- aqueous conversion of [RuF(OH)2(H2O)3]⁺ (octahedral, triplet) to [RuF(OH)2(H2O)3]⁺ (octahedral, singlet): LC-ωPBE-D3(BJ)/SMD//B3LYP-D4 with no outer waters (remark: not checked against measurements) ΔG° at 25 °C 26.0 kJ/mol
- aqueous conversion of [Cu(CH3O3S)(H2O)3] (roughly tetrahedral, singlet, ligand bound by 1 sulfuryl O) to [Cu(CH3O3S)(H2O)2] (T-shaped, singlet, ligand bound by 1 sulfuryl O), balanced by liquid water; ligand, in any protonation state: methanesulfonate: ωB97M-V/SMD//B3LYP-D4 with no outer waters (remark: not checked against measurements) ΔG° at 25 °C -8.4 kJ/mol
- the aqueous conversion of [Hf(H3SiO4)(OH)3(H2O)2] (distorted octahedral, singlet, ligand bound by 1 O, protonated at O ×3) to [Hf(H3SiO4)(OH)3(H2O)] (trigonal bipyramidal, singlet, ligand bound by 1 O, protonated at O ×3), balanced by liquid water; ligand, in any protonation state: silicate: LC-ωPBE-D3(BJ)/SMD//B3LYP-D4 with no outer waters (remark: not checked against measurements) ΔG° at 25 °C 7.3 kJ/mol
- aqueous conversion of [Cu(C5H5N)(H2O)2]⁺ (distorted T-shaped, singlet, ligand bound by 1 ring N) to [Cu(C5H5N)(H2O)3]⁺ (tetrahedral, singlet, ligand bound by 1 ring N), balanced by liquid water; ligand, in any protonation state: pyridine: ωB97M-V/SMD//B3LYP-D4 with no outer waters (remark: not checked against measurements) ΔG° at 25 °C 7.8 kJ/mol
- aqueous conversion of [Co(C2H3N3)(H2O)5]³⁺ (octahedral, singlet, ligand bound by 1 ring N, protonated at ring N) to [Co(C2H4N3)(OH)(H2O)4]³⁺ (octahedral, quintet, ligand bound by 1 ring N, protonated at ring N ×2), balanced by liquid water; ligand, in any protonation state: 1,2,4-triazole: PBE0-D3(BJ)/SMD//B3LYP-D4 with no outer waters (remark: not checked against measurements) ΔG° at 25 °C 16.3 kJ/mol
- the aqueous conversion of [MoO3(C2H4NO2)(H2O)]⁻ (octahedral, singlet, ligand bound by 1 amine N and 1 carboxyl O) to [MoO3(C2H4NO2)]⁻ (trigonal bipyramidal, singlet, ligand bound by 1 amine N and 1 carboxyl O), balanced by liquid water; ligand, in any protonation state: glycinate: ωB97M-V/SMD//B3LYP-D4 with 12 explicit outer waters and a learned potential's vibrations (remark: not checked against measurements; unsure by about 10 kJ/mol) ΔG° at 25 °C 21.0 kJ/mol
- aqueous conversion of [TaO(C4H5O4)(OH)2(H2O)2] (distorted octahedral, singlet, ligand bound by 1 carboxyl O, protonated at carboxyl O) to [Ta(C4H4O4)(OH)3(H2O)] (octahedral, singlet, ligand bound by 2 carboxyl O), balanced by liquid water; ligand, in any protonation state: succinate: ωB97M-V/SMD//B3LYP-D4 with no outer waters (remark: not checked against measurements) ΔG° at 25 °C 0.1 kJ/mol
- aqueous conversion of [Ce(H2O)8]³⁺ (square antiprismatic, doublet) to [Ce(H2O)9]³⁺ (tricapped trigonal prismatic, doublet), balanced by liquid water: r2SCAN-D4/SMD//B3LYP-D4 with no outer waters (remark: not checked against measurements; Ce's f orbital was held fixed, which can move it by several kJ/mol) ΔG° at 25 °C -5.6 kJ/mol
- the aqueous conversion of [Fe(CH3S)(H2O)5]²⁺ (octahedral, sextet, ligand bound by 1 thiol S) to [Fe(CH3S)(H2O)4]²⁺ (square pyramidal, sextet, ligand bound by 1 thiol S), balanced by liquid water; ligand, in any protonation state: methanethiolate: r2SCAN-D4/SMD//B3LYP-D4 with no outer waters (remark: not checked against measurements; a ligand is largely a radical, so the oxidation state is only formal) ΔG° at 25 °C 21.1 kJ/mol
- aqueous conversion of [Ta(C4H5NO4)(OH)3] (distorted octahedral, singlet, ligand bound by 1 amine N and 2 carboxyl O) to [Ta(C4H6NO4)(OH)4] (octahedral, singlet, ligand bound by 2 carboxyl O, protonated at amine N), balanced by liquid water; ligand, in any protonation state: L-aspartate: PBE0-D3(BJ)/SMD//B3LYP-D4 with no outer waters (remark: not checked against measurements) ΔG° at 25 °C 19.6 kJ/mol
- aqueous conversion of [Sc(C2H6O7P2)(H2O)5]⁺ (capped trigonal prismatic, singlet, ligand bound by 2 phosphoryl O, protonated at alcohol O and phosphoryl O ×2) to [Sc(C2H6O7P2)(H2O)6]⁺ (square antiprismatic, singlet, ligand bound by 2 phosphoryl O, protonated at alcohol O and phosphoryl O ×2), balanced by liquid water; ligand, in any protonation state: 1-hydroxyethane-1,1-diphosphonate: LC-ωPBE-D3(BJ)/SMD//B3LYP-D4 with no outer waters (remark: not checked against measurements) ΔG° at 25 °C 11.4 kJ/mol
- the aqueous conversion of [Ge(C4H3O6)(OH)3]²⁻ (trigonal bipyramidal, singlet, ligand bound by 1 alcohol O and 1 carboxyl O, protonated at alcohol O) to [Ge(C4H3O6)(OH)3(H2O)]²⁻ (octahedral, singlet, ligand bound by 1 alcohol O and 1 carboxyl O, protonated at alcohol O), balanced by liquid water; ligand, in any protonation state: L-tartrate: LC-ωPBE-D3(BJ)/SMD//B3LYP-D4 with no outer waters (remark: not checked against measurements) ΔG° at 25 °C 36.8 kJ/mol
- aqueous conversion of [Hf(C2O4)(OH)4]²⁻ (distorted octahedral, singlet, ligand bound by 2 carboxyl O) to [Hf(C2O4)(OH)4(H2O)]²⁻ (pentagonal bipyramidal, singlet, ligand bound by 2 carboxyl O), balanced by liquid water; ligand, in any protonation state: oxalate: r2SCAN-D4/SMD//B3LYP-D4 with no outer waters (remark: not checked against measurements) ΔG° at 25 °C 23.3 kJ/mol
- aqueous conversion of [Zn(NH3)2(H2O)4]²⁺ (octahedral, singlet) to [Zn(NH3)2(H2O)2]²⁺ (tetrahedral, singlet), balanced by liquid water: ωB97M-V/SMD//B3LYP-D4 with no outer waters (remark: not checked against measurements) ΔG° at 25 °C -2.7 kJ/mol
- the aqueous conversion of [Mn(C2H2N3)(H2O)5]⁺ (octahedral, sextet, ligand bound by 1 ring N) to [Mn(C2H3N3)(OH)(H2O)3]⁺ (trigonal bipyramidal, sextet, ligand bound by 1 ring N, protonated at ring N), balanced by liquid water; ligand, in any protonation state: 1,2,4-triazole: LC-ωPBE-D3(BJ)/SMD//B3LYP-D4 with no outer waters (remark: not checked against measurements) ΔG° at 25 °C 19.1 kJ/mol
- aqueous conversion of [Ru(C2H7NO)2(H2O)2]³⁺ (octahedral, doublet, ligand bound by 2 alcohol OH and 2 amine N, protonated at coordinated alcohol O ×2) to [Ru(C2H7NO)2(H2O)4]³⁺ (octahedral, doublet, ligand bound by 2 amine N, protonated at alcohol O ×2), balanced by liquid water; ligand, in any protonation state: ethanolamine: LC-ωPBE-D3(BJ)/SMD//B3LYP-D4 with no outer waters (remark: not checked against measurements) ΔG° at 25 °C 51.3 kJ/mol
- aqueous conversion of [In(CH4N2S)(H2O)5]³⁺ (octahedral, singlet, ligand bound by 1 S) to [In(CH4N2S)(H2O)6]³⁺ (pentagonal bipyramidal, singlet, ligand bound by 1 S), balanced by liquid water; ligand, in any protonation state: thiourea: ωB97M-V/SMD//B3LYP-D4 with 12 explicit outer waters and a learned potential's vibrations (remark: not checked against measurements; unsure by about 10 kJ/mol) ΔG° at 25 °C 34.0 kJ/mol
- aqueous conversion of [Zn(C7H6N2)(H2O)5]²⁺ (octahedral, singlet, ligand bound by 1 ring N, protonated at ring N) to [Zn(C7H6N2)(H2O)3]²⁺ (tetrahedral, singlet, ligand bound by 1 ring N, protonated at ring N), balanced by liquid water; ligand, in any protonation state: benzimidazole: LC-ωPBE-D3(BJ)/SMD//B3LYP-D4 with no outer waters (remark: not checked against measurements) ΔG° at 25 °C 4.6 kJ/mol
- aqueous conversion of [Zn(NO2)(H2O)4]⁺ (distorted octahedral, singlet, ligand bound by 2 O) to [Zn(NO2)(H2O)5]⁺ (octahedral, singlet, ligand bound by 1 N), balanced by liquid water; ligand, in any protonation state: nitrite: PBE0-D3(BJ)/SMD//B3LYP-D4 with no outer waters (remark: not checked against measurements) ΔG° at 25 °C 11.5 kJ/mol
- the aqueous conversion of [ZnCl(H2O)5]⁺ (octahedral, singlet) to [ZnCl(H2O)3]⁺ (tetrahedral, singlet), balanced by liquid water: ωB97M-V/SMD//B3LYP-D4 with no outer waters (remark: not checked against measurements) ΔG° at 25 °C 6.1 kJ/mol
- aqueous conversion of [WO(OH)2(H2O)3]⁺ (distorted octahedral, doublet) to [WO(OH)2(H2O)2]⁺ (square pyramidal, doublet), balanced by liquid water: ωB97M-V/SMD//B3LYP-D4 with no outer waters (remark: not checked against measurements) ΔG° at 25 °C 10.9 kJ/mol
- aqueous conversion of [MoO2F(OH)3]³⁻ (distorted octahedral, doublet) to [MoO3F(OH)]³⁻ (trigonal bipyramidal, doublet), balanced by liquid water: ωB97M-V/SMD//B3LYP-D4 with no outer waters (remark: not checked against measurements) ΔG° at 25 °C 21.3 kJ/mol
- the aqueous conversion of [Fe(OH)3(H2O)3] (distorted octahedral, sextet) to [Fe(OH)3(H2O)2] (trigonal bipyramidal, sextet), balanced by liquid water: ωB97M-V/SMD//B3LYP-D4 with no outer waters (remark: not checked against measurements) ΔG° at 25 °C -10.3 kJ/mol
- aqueous conversion of [Ge(C2H4NO2)(OH)3(H2O)] (distorted octahedral, singlet, ligand bound by 1 amine N and 1 carboxyl O) to [Ge(C2H5NO2)(OH)4] (trigonal bipyramidal, singlet, ligand bound by 1 carboxyl O, protonated at amine N), balanced by liquid water; ligand, in any protonation state: glycinate: r2SCAN-D4/SMD//B3LYP-D4 with no outer waters (remark: not checked against measurements) ΔG° at 25 °C 1.0 kJ/mol
- the aqueous conversion of [Ce(C3H2O4)(OH)(H2O)6] (dodecahedral, doublet, ligand bound by 1 carboxyl O) to [Ce(C3H2O4)(OH)(H2O)3] (octahedral, doublet, ligand bound by 2 carboxyl O), balanced by liquid water; ligand, in any protonation state: malonate: LC-ωPBE-D3(BJ)/SMD//B3LYP-D4 with no outer waters (remark: not checked against measurements) ΔG° at 25 °C -26.6 kJ/mol
- aqueous conversion of [Hf(C2H5NO2)(OH)2(H2O)3]²⁺ (distorted pentagonal bipyramidal, singlet, ligand bound by 2 carboxyl O, protonated at amine N) to [Hf(C2H5NO2)(OH)2(H2O)4]²⁺ (capped trigonal prismatic, singlet, ligand bound by 1 carboxyl O, protonated at amine N), balanced by liquid water; ligand, in any protonation state: glycinate: ωB97M-V/SMD//B3LYP-D4 with no outer waters (remark: not checked against measurements) ΔG° at 25 °C 16.4 kJ/mol
- aqueous conversion of [Sn(C2H3N3)(H2O)3]²⁺ (distorted seesaw, singlet, ligand bound by 1 ring N, protonated at ring N) to [Sn(C2H3N3)(H2O)4]²⁺ (square pyramidal, singlet, ligand bound by 1 ring N, protonated at ring N), balanced by liquid water; ligand, in any protonation state: 1,2,4-triazole: r2SCAN-D4/SMD//B3LYP-D4 with no outer waters (remark: not checked against measurements) ΔG° at 25 °C 3.4 kJ/mol
- the aqueous conversion of [Co(HO2)(H2O)5]⁺ (octahedral, quartet, ligand bound by 1 O, protonated at O) to [Co(HO2)(H2O)4]⁺ (trigonal bipyramidal, quartet, ligand bound by 1 O, protonated at O), balanced by liquid water; ligand, in any protonation state: peroxide: LC-ωPBE-D3(BJ)/SMD//B3LYP-D4 with no outer waters (remark: not checked against measurements) ΔG° at 25 °C 3.0 kJ/mol
- aqueous conversion of [Fe(NO2)(H2O)5]²⁺ (pentagonal bipyramidal, sextet, ligand bound by 2 O) to [Fe(NO2)(H2O)5]²⁺ (octahedral, sextet, ligand bound by 1 N), ligand, in any protonation state: nitrite: PBE0-D3(BJ)/SMD//B3LYP-D4 with no outer waters (remark: not checked against measurements) ΔG° at 25 °C 4.7 kJ/mol
- aqueous conversion of [Sn(NH3)(H2O)5]²⁺ (distorted pentagonal pyramidal, singlet) to [Sn(NH3)(H2O)3]²⁺ (seesaw, singlet), balanced by liquid water: LC-ωPBE-D3(BJ)/SMD//B3LYP-D4 with no outer waters (remark: not checked against measurements) ΔG° at 25 °C -13.4 kJ/mol
- aqueous conversion of [Hf(SO4)(H2O)7]²⁺ (square antiprismatic, singlet, ligand bound by 1 sulfuryl O) to [Hf(HSO4)(OH)(H2O)6]²⁺ (square antiprismatic, singlet, ligand bound by 1 sulfuryl O, protonated at sulfuryl O), balanced by liquid water; ligand, in any protonation state: sulfate: r2SCAN-D4/SMD//B3LYP-D4 with no outer waters (remark: not checked against measurements) ΔG° at 25 °C 9.4 kJ/mol
- the aqueous conversion of [La(C2H6O7P2)(H2O)6]⁺ (square antiprismatic, singlet, ligand bound by 2 phosphoryl O, protonated at alcohol O and phosphoryl O ×2) to [La(C2H6O7P2)(H2O)5]⁺ (capped octahedral, singlet, ligand bound by 2 phosphoryl O, protonated at alcohol O and phosphoryl O ×2), balanced by liquid water; ligand, in any protonation state: 1-hydroxyethane-1,1-diphosphonate: r2SCAN-D4/SMD//B3LYP-D4 with no outer waters (remark: not checked against measurements) ΔG° at 25 °C 1.2 kJ/mol